Computed values

- Rh3CuIn2 (space group P4/mmm): DFT-r2SCAN stiffness coefficient c$_{11}$ 236 GPa, stiffness coefficient c$_{12}$ 156 GPa, stiffness coefficient c$_{13}$ 150 GPa, stiffness coefficient c$_{33}$ 264 GPa, stiffness coefficient c$_{44}$ 97.4 GPa, stiffness coefficient c$_{66}$ 105 GPa
- SbSBr (space group Pnma): r²SCAN+rVV10 stiffness coefficient c$_{44}$ 17.7 GPa, stiffness coefficient c$_{55}$ 14.5 GPa, stiffness coefficient c$_{66}$ 8.8 GPa
- Sc$_8$CN$_3$S$_3$ (space group R$\bar{3}$m): DFT-r2SCAN stiffness coefficient c$_{11}$ 268 GPa, stiffness coefficient c$_{12}$ 73.0 GPa, stiffness coefficient c$_{13}$ 70.3 GPa, stiffness coefficient c$_{33}$ 233 GPa, stiffness coefficient c$_{44}$ 95.7 GPa, stiffness coefficient c$_{14}$ -8.3 GPa
- SrMgSn(PO4)2 (space group P-1): DFT-r2SCAN stiffness coefficient c$_{24}$ 1.8 GPa, stiffness coefficient c$_{25}$ -4.1 GPa, stiffness coefficient c$_{26}$ 5.6 GPa, stiffness coefficient c$_{34}$ -4.7 GPa, stiffness coefficient c$_{35}$ -15.8 GPa, stiffness coefficient c$_{36}$ 11.6 GPa
- Mn3P (space group I-4): DFT-r2SCAN stiffness coefficient c$_{11}$ 151 GPa, stiffness coefficient c$_{12}$ 57.4 GPa, stiffness coefficient c$_{13}$ 31.0 GPa, stiffness coefficient c$_{33}$ 158 GPa, stiffness coefficient c$_{44}$ 62.8 GPa, stiffness coefficient c$_{66}$ 79.0 GPa
- EuB$_2$O$_4$ (space group Pbcn): DFT-r2SCAN stiffness coefficient c$_{44}$ 18.4 GPa, stiffness coefficient c$_{55}$ 20.2 GPa, stiffness coefficient c$_{66}$ 77.2 GPa
- RbLa9Ir4O24 (space group I4/m): DFT-r2SCAN stiffness coefficient c$_{11}$ 172 GPa, stiffness coefficient c$_{12}$ 82.6 GPa, stiffness coefficient c$_{13}$ 99.9 GPa, stiffness coefficient c$_{33}$ 289 GPa, stiffness coefficient c$_{44}$ 56.2 GPa, stiffness coefficient c$_{66}$ 47.8 GPa
- RbCrCl3 (space group P-1): r²SCAN+U+rVV10 stiffness coefficient c$_{24}$ -0.1 GPa, stiffness coefficient c$_{25}$ 0.7 GPa, stiffness coefficient c$_{26}$ 1.7 GPa, stiffness coefficient c$_{34}$ 1.7 GPa, stiffness coefficient c$_{35}$ -1.2 GPa, stiffness coefficient c$_{36}$ -0.8 GPa
- ScGaO$_3$ (space group R$\bar{3}$): DFT-r2SCAN stiffness coefficient c$_{11}$ 357 GPa, stiffness coefficient c$_{12}$ 178 GPa, stiffness coefficient c$_{13}$ 129 GPa, stiffness coefficient c$_{33}$ 310 GPa, stiffness coefficient c$_{44}$ 89.2 GPa, stiffness coefficient c$_{14}$ 11.9 GPa
- In$_4$AsP$_3$ (space group Amm2): r²SCAN+rVV10 stiffness coefficient c$_{44}$ 43.7 GPa, stiffness coefficient c$_{55}$ 43.6 GPa, stiffness coefficient c$_{66}$ 20.8 GPa
- Ti$_4$NbCo$_3$ (space group Pmmm): DFT-r2SCAN stiffness coefficient c$_{44}$ 63.8 GPa, stiffness coefficient c$_{55}$ 72.1 GPa, stiffness coefficient c$_{66}$ 66.8 GPa
- ScNiRu (space group Imma): DFT-r2SCAN stiffness coefficient c$_{11}$ 245 GPa, stiffness coefficient c$_{12}$ 134 GPa, stiffness coefficient c$_{13}$ 131 GPa, stiffness coefficient c$_{22}$ 302 GPa, stiffness coefficient c$_{23}$ 157 GPa, stiffness coefficient c$_{33}$ 234 GPa
- ScPtAg (space group Cmcm): DFT-r2SCAN stiffness coefficient c$_{44}$ 23.3 GPa, stiffness coefficient c$_{55}$ 65.4 GPa, stiffness coefficient c$_{66}$ 64.2 GPa
- ZrZn$_2$Ga$_3$ (space group Cmmm): DFT-r2SCAN stiffness coefficient c$_{11}$ 167 GPa, stiffness coefficient c$_{12}$ 68.9 GPa, stiffness coefficient c$_{13}$ 66.9 GPa, stiffness coefficient c$_{22}$ 153 GPa, stiffness coefficient c$_{23}$ 71.6 GPa, stiffness coefficient c$_{33}$ 178 GPa
- LaCo$_2$In$_5$ (space group Immm): DFT-r2SCAN stiffness coefficient c$_{44}$ 28.2 GPa, stiffness coefficient c$_{55}$ 36.8 GPa, stiffness coefficient c$_{66}$ 51.5 GPa
- Y3ZnGa (space group Cmcm): DFT-r2SCAN stiffness coefficient c$_{11}$ 115 GPa, stiffness coefficient c$_{12}$ 46.1 GPa, stiffness coefficient c$_{13}$ 25.7 GPa, stiffness coefficient c$_{22}$ 84.6 GPa, stiffness coefficient c$_{23}$ 43.3 GPa, stiffness coefficient c$_{33}$ 111 GPa
- C32H26N2O2S4 (space group P-1): r²SCAN+rVV10 stiffness coefficient c$_{24}$ -0.5 GPa, stiffness coefficient c$_{25}$ -2.3 GPa, stiffness coefficient c$_{26}$ 0.2 GPa, stiffness coefficient c$_{34}$ 2.3 GPa, stiffness coefficient c$_{35}$ -2.3 GPa, stiffness coefficient c$_{36}$ 0.8 GPa
- Na$_2$Mg(SO$_4$)$_2$·16H$_2$O (space group P$\bar{1}$): r²SCAN+rVV10 stiffness coefficient c$_{11}$ 43.7 GPa, stiffness coefficient c$_{12}$ 21.1 GPa, stiffness coefficient c$_{13}$ 23.9 GPa, stiffness coefficient c$_{22}$ 43.4 GPa, stiffness coefficient c$_{23}$ 23.8 GPa, stiffness coefficient c$_{33}$ 43.4 GPa
- FeRh$_8$Pt$_2$ (space group C2/m): DFT-r2SCAN stiffness coefficient c$_{11}$ 457 GPa, stiffness coefficient c$_{12}$ 200 GPa, stiffness coefficient c$_{13}$ 141 GPa, stiffness coefficient c$_{22}$ 395 GPa, stiffness coefficient c$_{23}$ 205 GPa, stiffness coefficient c$_{33}$ 453 GPa
- NaPr$_2$RuO$_6$ (space group P2$_1$/c): DFT-r2SCAN stiffness coefficient c$_{11}$ 193 GPa, stiffness coefficient c$_{12}$ 101 GPa, stiffness coefficient c$_{13}$ 76.1 GPa, stiffness coefficient c$_{22}$ 189 GPa, stiffness coefficient c$_{23}$ 85.5 GPa, stiffness coefficient c$_{33}$ 203 GPa
- Cs3ZnI5 (space group Pnma): r²SCAN+rVV10 stiffness coefficient c$_{44}$ 5.5 GPa, stiffness coefficient c$_{55}$ 7.0 GPa, stiffness coefficient c$_{66}$ 6.9 GPa
- ScFe2BP (space group I4mm): DFT-r2SCAN stiffness coefficient c$_{11}$ 231 GPa, stiffness coefficient c$_{12}$ 137 GPa, stiffness coefficient c$_{13}$ 79.7 GPa, stiffness coefficient c$_{33}$ 313 GPa, stiffness coefficient c$_{44}$ 113 GPa, stiffness coefficient c$_{66}$ 135 GPa
- AgMoO$_2$(PO$_4$) (space group P2$_1$/c): DFT-r2SCAN stiffness coefficient c$_{46}$ 0.4 GPa
- Pd$_5$Te$_6$ (space group C2/m): DFT-r2SCAN stiffness coefficient c$_{44}$ 28.9 GPa, stiffness coefficient c$_{55}$ 32.2 GPa, stiffness coefficient c$_{66}$ 21.2 GPa, stiffness coefficient c$_{15}$ -15.8 GPa, stiffness coefficient c$_{25}$ 20.0 GPa, stiffness coefficient c$_{35}$ 1.3 GPa